r²SCAN gives an extra In atom in amorphous Ti35Al15N50 (relaxed from the largest voids, mean over sites) (remark: a learned potential made the glass) a Bader charge of In (at the easiest hop's saddle) of 0.62 e, a Bader volume of In (at the easiest hop's saddle) of 18.5 Å³, a magnetic moment of In (at the easiest hop's saddle) of 0 μB and a distance from In to its nearest atom (at the easiest hop's saddle) of 2.17 Å.